Ir₃Ni intermetallic in I4/mmm, (100) facet, 7.5 Å film
functional: DFT (PBEsol)
density of states N(E) averaged over approximately E_F ± 0.2 eV: 1.601 states/eV per atom

La₄Zn₄SiGe₃ in C2
functional: DFT (r2SCAN)
density of states N(E) averaged over approximately E_F ± 0.4 eV: 0.490 states/eV per atom
Hill shear modulus: 55.45 GPa
modulus of elasticity (Hill average): 133.6 GPa
frequency of the highest optical mode at Γ in the computed cell: 328.1 1/cm
Voigt-Reuss-Hill Poisson ratio ν_VRH: 0.204
polycrystalline longitudinal elastic wave velocity v_l: 4.821 km/s

scandium aluminum nitride Sc₅AlN₆ in Pmmm, neutral interstitial O (Oᵢ), 48-atom cell
functional: hybrid DFT (HSE06)
theoretical largest eigenvalue gap in the neighborhood of the Fermi level: 1.265 eV
theoretical HOMO-LUMO energy gap ΔE_HL: 1.265 eV

Ta₂Ti intermetallic in P6₃/mmc
functional: vdW-DF2
theoretical E_gap: 0.00 eV

Mg4Pd2Ag3 in P-3m1, (10-10) surface, 7.8 Å film
functional: MACE-MPA-0 (machine-learned potential)
E_surf: 1.05 J m⁻²

Mn₂Pd₆Ag intermetallic in C2/m, (100) facet, 16.4 Å film
functional: DFT (PBEsol)
remark: not the ground state
vacuum work function: 4.51 eV

In2AsSb in P4/nmm, (100) surface, 11.3 Å film
functional: HISS
remark: doubtful: it includes the strain energy of another functional's geometry
E_surf: 0.38 J m⁻²

GdCuO3 in Pnma
functional: MACE-MPA-0 (machine-learned potential)
lowest zone-center optical phonon frequency (negative if imaginary): 73.51 1/cm

Ba₈RhPtAg₂ intermetallic in P2/m, neutral Rh antisite on the Ag site (Rh_Ag), 24-atom cell, from the pure elements
functional: r²SCAN+SOC
remark: doubtful: it includes the strain energy of another functional's geometry
E_f: -0.02 eV

U₃Au₃Sn₄ intermetallic in I-43d, neutral Sn vacancy (V_Sn), 40-atom cell, from the pure elements
functional: DFT-LDA
remark: not the ground state
E_f: 2.50 eV

InGaSeTe in P6₃mc, 2D sheet, 1 layer
functional: rVV10
cleavage energy: 0.32 J m⁻²

chalcopyrite silver gallium sulfide, Zr incorporated on the Ga sublattice (Zr_Ga), 25% Zr
functional: LAK
net μ_spin per cell: 1 μ_B
maximum local spin moment: 0.595 μ_B

ZrCuGe in Pnma
functional: DFT (PBEsol)
formation energy per atom: -0.66 eV/atom

Hf2C in R-3m, (10-11) surface, 11.1 Å film
functional: MVS
vacuum work function: 3.15 eV

calcium lanthanum sulfide CaLaS₂, (110) slab, about 12 Å thick ({100} on the underlying cubic axes), with Pb for the outermost Ca
functional: hybrid DFT (HSE06)
density of states N(E) averaged over approximately E_F ± 0.2 eV: 0.371 states/eV per atom

Cr₅Ir intermetallic in P4/mmm, neutral Cr vacancy (V_Cr) (14-fold site), 24-atom cell, Cr-rich
functional: SCAN+rVV10
remark: doubtful: it includes the strain energy of another functional's geometry
E_f: 2.43 eV

ZrTi₂Co₃Cu₆ intermetallic in Fmmm
functional: DFT (r2SCAN)
density of states N(E) averaged over approximately E_F ± 0.4 eV: 0.404 states/eV per atom
Hill shear modulus: 59.01 GPa
modulus of elasticity (Hill average): 159.3 GPa
formation energy referenced to the I4/mmm phases of ZrCoCu₂ and TiCoCu₂: 9.040 meV per atom
Voigt-Reuss-Hill Poisson ratio ν_VRH: 0.350
polycrystalline longitudinal elastic wave velocity v_l: 5.549 km/s

BaIrPtGa₂ intermetallic in P4/nmm
functional: DFT (PBEsol)
remark: without LO-TO splitting
maximum zone-center phonon frequency (no LO-TO splitting): 226 1/cm

strontium gold phosphide SrAuP in I4₁md, (100) facet, 6.4 Å film
functional: DFT (PBEsol)
vacuum work function: 3.49 eV

palladium copper selenide Pd₃CuSe₆ in R3, C incorporated on the Se sublattice (C_Se) (site 1 of 2), 1 in 24
functional: DFT (r2SCAN)
energy of substitution: 4.08 eV

Th3P4-type Th₃As₄, Bi incorporated on the As sublattice (Bi_As), 12.5% Bi
functional: hybrid DFT (HSE06)
unit-cell edge length a: 8.950 Å
doped-site bond distance d_avg, averaged over the 9 nearest neighbours: 3.243 Å
change in cell volume per atom: 3.295 %

NbPt6Ga in P4/mmm, neutral Pt-on-Ga antisite, 32-atom cell
functional: DFT (r2SCAN)
avg. 1NN radial relaxation around the defect (+ outward, − inward): 0.023 Å
maximum atomic displacement in the host lattice: 0.026 Å

Mg₂Rh₃In intermetallic in P4/mmm, (110) facet, 8.9 Å film
functional: DFT (PBEsol)
theoretical E_gap: 0.00 eV

Sc₂AsO in R-3m
functional: r²SCAN+D3(BJ)
density of states N(E) averaged over approximately E_F ± 0.4 eV: 0.367 states/eV per atom

TaCr₂ intermetallic in Fd-3m, Cd incorporated on the Ta sublattice (Cd_Ta), 1 in 8
functional: DFT (r2SCAN)
energy of substitution: 1.81 eV

PtNi2Te3S3 in R3
functional: r²SCAN+rVV10
density ρ: 7.535 g/cm^3
avg. NN distance r_NN: 2.419 Å
unit-cell edge length a: 6.385 Å
c-axis lattice parameter: 14.82 Å
avg. distance from S to its 3 NNs: 2.391 Å

MgTiIrAl intermetallic in F-43m, (110) facet, 13.1 Å film
functional: DFT (r2SCAN)
theoretical E_gap: 0.00 eV

In₅Sn₃ intermetallic in P4/mmm, Ag incorporated on the In sublattice (Ag_In) (site 1 of 3), 1 in 20
functional: PET-MAD-S 1.6 (machine-learned potential)
energy of substitution: 0.21 eV

tantalum titanium carbide TaTi₃C₄ in Pm-3m, neutral Ta vacancy (V_Ta), 32-atom cell, from the pure elements
functional: DFT (r2SCAN)
E_f: 8.17 eV

La2Pd3AuP4 in C222, Te substituting for P (site 2 of 3), 1 in 12
functional: DFT (r2SCAN)
unit-cell edge length a: 6.288 Å
cell length b: 6.266 Å
c-axis lattice parameter: 9.617 Å
doped-site bond distance d_avg, averaged over the 4 nearest neighbours: 2.630 Å
change in cell volume per atom: 2.735 %

calcium silver nitride Ca₂AgN in Cmcm
functional: DFT (PBEsol)
atomic volume: 19.6 Å^3/atom

AuO in C2/c, (001) surface, 7.7 Å film
functional: DFT (PBEsol)
density of states N(E) averaged over approximately E_F ± 0.2 eV: 0.890 states/eV per atom